Computed values

r2SCAN gives Hf$_{2}$Ta$_{2}$C$_{3}$F (space group R3m, no. 160) (non-spin-polarized) a mean atomic volume of 14 Å^3/atom.

r2SCAN predicts that ZrNi$_{4}$Pd (space group F$\bar{4}$3m, no. 216) has a mean atomic volume of 13 Å^3/atom.

r²SCAN+D4 gives the (101) surface plane of Ho$_{3}$AlC$_{3}$ (space group Pmma, no. 51) a surface energy γ of 1.5 J m⁻².

r2SCAN predicts that the (110) surface plane of Ga$_{2}$SnTe (space group I$\bar{4}$2d, no. 122) (remark: on (110), C next to Ga, H to Ga and Sn) has an adsorption energy ΔE$_{ads}$ of CH$_{4}$ dissociated into neighboring fragments, calculated with r2SCAN of 0.57 eV.

r2SCAN gives Cr$_{2}$Ni (space group P4$_{2}$/mnm, no. 136) a bulk modulus of 124 GPa.

r2SCAN predicts that the (51$\bar{1}$) surface plane of TaW$_{15}$B$_{16}$ (space group C2, no. 5) has a surface energy γ of 2.4 J m⁻².

r2SCAN gives the (010) surface plane of orthorhombic cadmium orthostannate a surface energy γ of 1.1 J m⁻².

r2SCAN predicts that La$_{4}$Ir$_{6}$O$_{19}$ (space group I23, no. 197) has a mean atomic volume of 13 Å^3/atom.

r²SCAN+U gives Ba24Mn7O36(AsO4) (space group Imm2) a mean atomic volume of 17 Å^3/atom.

r2SCAN predicts that HfNiSi (space group Pnma) has a mean atomic volume of 14 Å^3/atom.

r2SCAN gives bornhardtite (tricobalt tetraselenide) (remark: the magnetic order is undecided) a magnetization M of 0.0 μB/atom.

PBEsol gives Ir3Zn (space group Imm2) a modulus of rigidity of 136 GPa and a Young's modulus E of 355 GPa.